Computed values

## Sc$_{3}$Ti$_{3}$N$_{5}$ (R3m, rhombohedral)
DFT (r2SCAN) results
formation energy: -1.91 eV/atom

## Cs$_{3}$SbO (P$\bar{4}$m2, tetragonal)
DFT (r2SCAN) results
formation energy: -0.97 eV/atom

## YbCoSi (Pnma, orthorhombic)
DFT (r2SCAN) results
formation energy: -0.54 eV/atom

## Ba$_{4}$Bi$_{2}$Te (I$\bar{4}$2d, tetragonal)
r²SCAN+rVV10 results
formation energy: -1.49 eV/atom

## Cd4Te3Se (I-42m)
DFT (r2SCAN) results
formation energy: -0.61 eV/atom

## Ti$_{9}$Pt$_{7}$N$_{2}$ (Pm$\bar{3}$m, cubic), spin polarization neglected
DFT (r2SCAN) results
formation energy: -1.10 eV/atom

## Ti$_{4}$C$_{2}$Bi$_{2}$O (P$\bar{3}$m1, trigonal)
DFT (r2SCAN) results
formation energy: -1.13 eV/atom

## Al$_{3}$SbTe$_{2}$Se (Pca2$_{1}$, orthorhombic)
r²SCAN+rVV10 results
formation energy: -0.53 eV/atom

## Zr$_{8}$TiNbZn$_{2}$Sb$_{4}$ (C2, monoclinic)
r²SCAN+rVV10 results
formation energy: -0.60 eV/atom

## Sr$_{3}$TaF$_{11}$ (Fmmm, orthorhombic)
r²SCAN+rVV10 results
formation energy: -4.01 eV/atom

## CoNi3Pt2 (C2/m)
DFT (r2SCAN) results
formation energy: -0.02 eV/atom

## MnIn$_{16}$GeAs$_{6}$Se$_{36}$ (P1, triclinic)
r²SCAN+rVV10 results
formation energy: -0.49 eV/atom

## Hg$_{4}$Zr$_{9}$N$_{6}$ (R$\bar{3}$m, rhombohedral)
DFT (r2SCAN) results
formation energy: -1.29 eV/atom

## CoIrZnAl (F-43m)
DFT (r2SCAN) results
formation energy: -0.47 eV/atom

## NbPt$_{3}$ (I4/mmm, tetragonal)
DFT (r2SCAN) results
formation energy: -0.71 eV/atom

## Y2Al2C3 (R-3m)
DFT (r2SCAN) results
formation energy: -0.43 eV/atom